Calculations on TaRh₂Au in P4/mmm with r2SCAN meta-GGA yield a states at the Fermi level per eV per atom of its element (Ta 5d) of 0.20, a states at the Fermi level per eV per atom of its element (Rh 4d) of 0.079 and a states at the Fermi level per eV per atom of its element (Au 5d) of 0.031. With r2SCAN meta-GGA, we obtain for YPdBC in P4/nmm a states at the Fermi level per eV per atom of its element (Y 4d) of 0.25, a states at the Fermi level per eV per atom of its element (Pd 4d) of 0.12, a states at the Fermi level per eV per atom of its element (B 2p) of 0.16 and a states at the Fermi level per eV per atom of its element (C 2p) of 0.11. Calculations on CuPdSe₂ in Pmna with r2SCAN meta-GGA yield a states at the Fermi level per eV per atom of its element (Cu 3d) of 0.30, a states at the Fermi level per eV per atom of its element (Pd 4d) of 0.14 and a states at the Fermi level per eV per atom of its element (Se 4p) of 0.30. With r2SCAN meta-GGA, we obtain for ordered Mg₀.₅Zn₀.₅Al₃ in Amm2 a states at the Fermi level per eV per atom of its element (Zn 3d) of 0.016 and a states at the Fermi level per eV per atom of its element (Al 3p) of 0.29. With r2SCAN meta-GGA, we obtain for Sc5Nb in Cmmm a states at the Fermi level per eV per atom of its element (Sc 3d) of 0.92 and a states at the Fermi level per eV per atom of its element (Nb 4d) of 0.60. With r2SCAN meta-GGA, we obtain for La₂CrRh₃As₄ in P-4m2 a states at the Fermi level per eV per atom of its element (La 5d) of 0.36, a states at the Fermi level per eV per atom of its element (La 4f) of 0.093, a states at the Fermi level per eV per atom of its element (Cr 3d) of 0.61, a states at the Fermi level per eV per atom of its element (Rh 4d) of 0.49, a states at the Fermi level per eV per atom of its element (As 4s) of 0.038 and a states at the Fermi level per eV per atom of its element (As 4p) of 0.26. Calculations on Ba₂ScSnO₆ in Fm-3m with r2SCAN meta-GGA yield a states at the Fermi level per eV per atom of its element (Ba 5d) of 0.041, a states at the Fermi level per eV per atom of its element (Sc 3d) of 0.019, a states at the Fermi level per eV per atom of its element (Sn 5s) of 0.00, a states at the Fermi level per eV per atom of its element (Sn 5p) of 0.016 and a states at the Fermi level per eV per atom of its element (O 2p) of 0.85. With r2SCAN meta-GGA, we obtain for ZrNiGa₂ in I4mm a states at the Fermi level per eV per atom of its element (Zr 4d) of 0.73, a states at the Fermi level per eV per atom of its element (Ni 3d) of 0.36, a states at the Fermi level per eV per atom of its element (Ga 4s) of 0.020 and a states at the Fermi level per eV per atom of its element (Ga 4p) of 0.14. Calculations on SrPdP₂ in Cmcm with r2SCAN meta-GGA yield a states at the Fermi level per eV per atom of its element (Sr 4d) of 0.14, a states at the Fermi level per eV per atom of its element (Pd 4d) of 0.26 and a states at the Fermi level per eV per atom of its element (P 3p) of 0.33. With r2SCAN meta-GGA, we obtain for Mn₂MoGa in P4/mmm a states at the Fermi level per eV per atom of its element (Mn 3d) of 0.49, a states at the Fermi level per eV per atom of its element (Mo 4d) of 1.07, a states at the Fermi level per eV per atom of its element (Ga 4s) of 0.033 and a states at the Fermi level per eV per atom of its element (Ga 4p) of 0.16. Calculations on Ca₂Pd₃AgSn₄ in P-4m2 with r2SCAN meta-GGA yield a states at the Fermi level per eV per atom of its element (Ca 3d) of 0.37, a states at the Fermi level per eV per atom of its element (Pd 4d) of 0.23, a states at the Fermi level per eV per atom of its element (Ag 4d) of 0.084, a states at the Fermi level per eV per atom of its element (Sn 5s) of 0.055 and a states at the Fermi level per eV per atom of its element (Sn 5p) of 0.53. With r2SCAN meta-GGA, we obtain for ordered Hf₀.₅Zr₂.₅In in Pbam a states at the Fermi level per eV per atom of its element (Hf 5d) of 0.74, a states at the Fermi level per eV per atom of its element (Zr 4d) of 0.79, a states at the Fermi level per eV per atom of its element (In 5s) of 0.013 and a states at the Fermi level per eV per atom of its element (In 5p) of 0.19.